Computed values

Q: What does r2SCAN+rVV10//rev-vdW-DF2 give for Ru(C6H6)(chd) adsorbed on Ru(10-15) precovered with 11.8 H per nm² (1.69 nm² cell, chd: 1,3-cyclohexadiene) (remark: the same calculation in rev-vdW-DF2 missed its lab check on clean surfaces; an adsorbed state may be short-lived)?
A: The change in E_ads with respect to the pristine surface (positive = less strongly bound) is 1.53 eV.